{"formula": "Sr4TiV3O12", "sg": "Im-3m", "xc": "r2SCAN", "maximum on-site magnetic moment [μB]": 0.79, "magnetization [T]": 0.15, "energy of the lowest non-ferromagnetic order relative to the ferromagnetic state [meV per magnetic atom]": 10}
{"formula": "V2CrB6", "sg": "P6/mmm", "xc": "r2SCAN", "remark": "the magnetic order is undecided", "maximum on-site magnetic moment [μB]": 2.24, "magnetization [T]": 0.40, "absolute spin polarisation at the Fermi level [%]": 1, "energy of the lowest non-ferromagnetic order relative to the ferromagnetic state [meV per magnetic atom]": -2}
{"formula": "Tc3HfCu3CaO12", "sg": "P1", "xc": "r2SCAN+U, by a search for non-collinear orders", "net magnetic moment (non-collinear calculation) [μB per formula unit]": 0.00}
{"formula": "Sr2YF7 (strontium yttrium fluoride)", "sg": "P1", "xc": "r2SCAN", "computed bandgap energy [eV]": 7.64}
{"formula": "Mn2RhGe (manganese rhodium germanide)", "sg": "I-4m2", "xc": "r2SCAN", "maximum on-site magnetic moment [μB]": 3.70, "magnetization [T]": 0.00, "absolute spin polarisation at the Fermi level [%]": 0.00, "energy of the lowest non-ferromagnetic order relative to the ferromagnetic state [meV per magnetic atom]": -216}
{"formula": "uzonite (As4S5)", "xc": "r2SCAN+rVV10", "ΔE_f [eV/atom]": -0.16}
{"formula": "TiMoCo2Ge2", "sg": "P-4m2", "xc": "HSE06", "computed direct band gap [eV]": 1.59}
{"formula": "Be4CaCN2", "sg": "R-3m", "xc": "HSE06", "computed direct band gap [eV]": 3.28}
{"formula": "Nb3C2N", "sg": "P63/mmc", "xc": "r2SCAN", "ΔE_f [eV/atom]": -0.80}
{"formula": "CoMn2O5", "sg": "Cc", "xc": "r2SCAN+U", "ΔE_f [eV/atom]": -1.69}
{"formula": "Cd3Fe5Ga4S16 (cadmium iron gallium sulfide)", "sg": "P1", "xc": "r2SCAN", "modulus of elasticity in shear [GPa]": 21, "modulus of elasticity in tension [GPa]": 53}
{"formula": "MoOBr3", "sg": "P42nm", "xc": "r2SCAN+U+rVV10", "computed bandgap energy [eV]": 0.81}
{"formula": "CrMn4C3", "sg": "Cmcm", "xc": "PBEsol", "remark": "the magnetic order is undecided", "net magnetic moment μ [μB/atom]": 0.00}
{"formula": "KSr2Ni2O6 (potassium strontium nickel oxide)", "sg": "P-1", "xc": "r2SCANh", "mean atomic volume [A^3/atom]": 12.8}
{"formula": "Cu2NbO3", "sg": "P21/m", "xc": "r2SCAN", "mean atomic volume [A^3/atom]": 12.8}
{"formula": "CaRhAs (calcium rhodium arsenide)", "sg": "P213", "xc": "r2SCAN+rVV10", "mean atomic volume [A^3/atom]": 21.2}